[r2SCAN+rVV10] bare anatase TiO2(101), surface O atom (bonded to 2 Ti, and to Zr of the adsorbate; level with the adsorbate-free surface's top heavy atom; one of 2 alike) beside intact adsorbed ZrCl4, coverage 0.86 per nm²: shortest bond length O-Ti = 1.92 Å, longest bond length O-Ti = 2.01 Å, bond length O-Zr (to the adsorbate) = 2.09 Å